Simulation summary

formula & system & functional & remark & result \\
\hline
FE Hf$_{0.5}$Zr$_{0.5}$O$_2$(111) (Pca2_1) between (111)-oriented iridium plates with no voltage across them & 6 cation planes thick, ordered alloy, fcc Ir strained to fit the film, abrupt single-domain model, polarization counted from cubic fluorite, with 1/2 O added and 1/2 H added for each outermost cation at its top interface, polarized away from the top interface, at the interface that the polarization points away from & r²SCAN+rVV10 & not checked against measurements & areal density of contacts between oxygen in the film and iridium in the electrode 11.0 per nm²; min. contact length (film O to electrode Ir) 1.98 angstrom; avg. contact length, film O to electrode Ir 2.14 angstrom; areal density of contacts between hafnium in the film and iridium in the electrode 2.2 per nm²; min. contact length (film Hf to electrode Ir) 3.55 angstrom; avg. contact length, film Hf to electrode Ir 3.55 angstrom \\
ferroelectric Pca2_1 Hf$_{0.5}$Zr$_{0.5}$O$_2$(001) film sandwiched between O-terminated IrO$_2$(100) electrodes under short-circuit conditions & 8 cation planes thick, ordered alloy, rutile IrO2 strained to fit the film, abrupt single-domain model, polarization counted from cubic fluorite, with 1/2 O added for each outermost cation at its top interface, polarized toward the top interface, at the interface that the polarization points toward & r²SCAN+rVV10 & not checked against measurements; an electrode reconstructed; the film reconstructed here & areal density of contacts between oxygen in the film and iridium in the electrode 8.8 per nm²; min. contact length (film O to electrode Ir) 1.85 angstrom; avg. contact length, film O to electrode Ir 1.99 angstrom; areal density of contacts between hafnium in the film and oxygen in the electrode 5.0 per nm²; min. contact length (film Hf to electrode O) 2.11 angstrom; avg. contact length, film Hf to electrode O 2.28 angstrom \\